Calculated properties

* Mo2SSeTe2 (Cm): rVV10 E_form -0.45 eV atom⁻¹